First-principles data

crystal & symmetry & system & theory & remark & defect level E(-1/-3) − E$_{v}$, (001) biaxial strain of -2% [eV] \\
\hline
monoclinic HfO2 & P21/c & Ba on Hf's site next to F on O's site, in its lowest form at each charge & hybrid DFT (HSE06) & its two charges lie on unlike sites or axes; it may have changed its form; not checked against measurements & 5.684 \\